Calculated properties

TASK predicts that Y on Hf's site near the interface of monoclinic HfO2(001) on amorphous SiO2 (site 0.9 Å inside monoclinic HfO2, counted from interface 2, coordinated to 7 O) (remark: one site in one model; the same calculation in HSE06 missed its lab check) has a transition level above valence band of monoclinic HfO2 (+1/-1) of 0.70 eV.